Simulation summary

r²SCAN+D3(BJ) run on trigonal Li₂RuBr₆ [P3̄1m, trigonal] (remark: doubtful: the run may have ended in a false, metastable or unconverged electronic or spin state) finished: near-Fermi-level density of states (DOS, window half-width ≈ 0.2 eV) = 0.478 states/eV per atom
HSE06 run on (100) orthorhombic MgZn₂SSe₂ surface [Imm2, orthorhombic], 9.9 Å thick film finished: electron affinity = 3.28 eV
HSE06 run on MnCoSn4, (100) film, about 10 Å thick, with In for the outermost Sn finished: near-Fermi-level density of states (DOS, window half-width ≈ 0.2 eV) = 0.376 states/eV per atom, spin polarisation of the electronic states near the Fermi level = -1.20 %, largest atomic spin magnetic moment = 4.195 Bohr magnetons
HSEsol+SOC run on (010) monoclinic ordered PbCdS₁.₅Te₀.₅ surface [Cm, monoclinic], 6.1 Å thick film (remark: doubtful: the cells may differ in a second way, such as a distortion that only some of them made, so their differences needn't come from the stated change) finished: calculated VBM–CBM gap = 2.13 eV
HSE06 run on hexagonal Zr₃GeN₂ [P6₃/mmc, hexagonal], Nb replacing Zr (3-fold site), site fraction 1/18 (remark: doubtful: it includes the strain energy of another functional's geometry) finished: energy of substitution = 1.00 eV
r²SCAN+rVV10 run on Si-III, substitutional Rh dopant, site fraction 1/64 (remark: doubtful) finished: energy of substitution = -0.31 eV
PBEsol+DMFT run on cubic CaLaCo₄ [F4̄3m, cubic], neutral Ca-on-La antisite defect, 24-atom simulation cell finished: maximum dynamically screened moment of a d shell in the paramagnetic state = 0.693 Bohr magnetons, largest instantaneous d-shell magnetic moment = 1.560 Bohr magnetons
HSE06 run on MgCd3S3Se [Pm], I substituting for S (site 3 of 3), 1 in 12 finished: calculated max. energy gap near E_F = 2.048 eV, calculated E_gap (HOMO-LUMO) = 0.000 eV
AM05 run on tetragonal V₂Ir₃Al [P4/mmm, tetragonal], In replacing Al, site fraction 1/4 (remark: doubtful: it includes the strain energy of another functional's geometry) finished: energy of substitution = 2.27 eV
r2SCAN run on Mg4Sc5Ni [P4/mmm], Cd substituting for Mg (site 1 of 2), 12.5% Cd (remark: doubtful: a missing or small moment may come from starting with too little spin, or none) finished: total magnetic moment per cell = 0.005 Bohr magnetons, largest atomic spin magnetic moment = 0.001 Bohr magnetons
PBEsol run on monoclinic Cu₄AgPd₂In₃Sn₂ [Cm, monoclinic] (remark: doubtful: a label or description may not fit the structure that was computed) finished: ΔH_mix relative to Cu₄Ag₃In₃Sn₂ (R3m) and Cu₄Pd₃In₃Sn₂ (R3m) = -6.484 meV per atom
PBEsol run on tetragonal SrMnP [P4/nmm, tetragonal], Re replacing Mn, site fraction 1/8 (remark: doubtful) finished: total magnetic moment per cell = 11.65 Bohr magnetons
PBEsol run on trigonal YSc₄InN₆ [P3m1, trigonal], neutral N vacancy (site 6 of 6), relative to the pure elements, supercell of 36 atoms finished: energy of formation = 1.65 eV
r²SCAN+SOC run on tetragonal Zr₂WSi₂ [P4/mbm, tetragonal], neutral W vacancy, relative to the pure elements, supercell of 30 atoms (remark: doubtful: it includes the strain energy of another functional's geometry) finished: energy of formation = 2.03 eV
r²SCAN+SOC run on cubic USi₃ [Pm3̄m, cubic], Zr replacing U, site fraction 1/8 finished: near-Fermi-level density of states (DOS, window half-width ≈ 0.4 eV) = 0.715 states/eV per atom
HSE06 run on monoclinic Sr₂RuZnO₆ [C2/m, monoclinic], Na replacing Sr, site fraction 1/8 finished: total magnetic moment per cell = 7 Bohr magnetons, largest atomic spin magnetic moment = 1.157 Bohr magnetons
HSE06 run on tetragonal Mg₃La₄Y [P4/mmm, tetragonal], Sr replacing La (13-fold site), site fraction 1/16 finished: near-Fermi-level density of states (DOS, window half-width ≈ 0.4 eV) = 0.978 states/eV per atom
GAM run on SC16 GaAs, Si replacing Ga, site fraction 1/32 (remark: doubtful: it includes the strain energy of another functional's geometry) finished: energy of substitution = 0.72 eV
r²SCAN+D3(BJ) run on tetragonal LaIrAl₃ [I4mm, tetragonal] finished: cell volume per atom = 19.8 Å³/atom
r2SCAN run on tetragonal Y₂Pt₉Ag [P4/mmm, tetragonal], neutral Ag-on-Pt antisite defect (site 4 of 4), 24-atom simulation cell finished: near-Fermi-level density of states (DOS, window half-width ≈ 0.4 eV) = 0.688 states/eV per atom
r2SCAN run on (0001) bcc V surface, 10.6 Å thick film finished: ⟨d_NN⟩ = 2.423 angstrom, distance between the top and bottom atomic planes of the slab = 9.616 angstrom
r²SCAN+SOC run on tetragonal ordered Hf₀.₅Ti₀.₅TaGe [I4mm, tetragonal] finished: near-Fermi-level density of states (DOS, window half-width ≈ 0.2 eV) = 0.444 states/eV per atom
PBEsol+D3 run on (001) monoclinic CsAlSe₂ surface [C2/c, monoclinic], 11.1 Å thick film (remark: doubtful: it includes the strain energy of another functional's geometry) finished: surface formation energy = 0.58 J/m2
r2SCAN run on Y3PSb2 [I4/mmm], (100) surface, 6.3 Å film finished: work function φ = 3.90 eV